DFT results

Au2InBS4 in I-4, keeping the Ag2InBS4 lattice / HSE06 / calculated smallest direct gap 1.334 eV
LaFI2 in P63/mmc / SevenNet-l3i5+D3(BJ) (machine-learned potential) / formation energy -2.70 eV/atom
PbS in P63mc, under biaxial strain of -1% in the (0001) plane / GLLB-SC / mean electron effective mass 0.24 m_e; vs experiment: PbS (Fm-3m): electron mass = 0.16 m_e (300 K, n-type, 1-17e17 cm-3, apparent Faraday mass assuming spherical energy surfaces, Faraday rotation)
VFeIrNi in Pmmm, under biaxial strain of -1% in the (001) plane / r2SCAN (remark: doubtful) / volume 12.3 Å³/atom
AgCu2AsS4 in Pmn21 / B1WC / calculated band gap 1.25 eV
CoAu6Al in P4/mmm / r2SCAN (remark: not the ground state) / largest spin moment on one atom 2.032 μB
L12 TiNi3 in Pm-3m / MEAM (force field) / shear modulus (Hill average) 89.80 GPa / Young's modulus (Hill average) 225.9 GPa / energy relative to the P63/mmc structure 0.05 meV/atom / Poisson's ratio (Hill average) 0.258 / longitudinal speed of sound in a polycrystal 5.956 km/s / transverse speed of sound in a polycrystal 3.403 km/s
CoPtBr6 in C2/m, (110)-layered antiferromagnetic order / r2SCAN+rVV10 / density 5.436 g/cm³ / mean distance to the nearest neighbour 2.493 Å
Sr6LiMgIn4 in C2/m / r2SCAN / shortest distance from In to its first shell of neighbours 3.457 Å / longest distance from In to its first shell of neighbours 3.570 Å
ZrMo2S8 in C2/m / r2SCAN+D3(BJ) / density 3.591 g/cm³ / mean distance to the nearest neighbour 2.236 Å / lattice constant a 10.90 Å / lattice constant b 7.442 Å / lattice constant c 6.173 Å / β of the conventional cell 94.59 °
cubic spinel ZnGa2O4, under biaxial strain of +1.5% in the (001) plane / PBEsol / volume 10.5 Å³/atom
LuTi3N4 in P63/mmc / PBEsol / density 7.731 g/cm³ / mean distance to the nearest neighbour 2.133 Å / lattice constant a 3.041 Å / lattice constant c 20.09 Å / mean distance from the Lu site to its 6 nearest neighbours 2.291 Å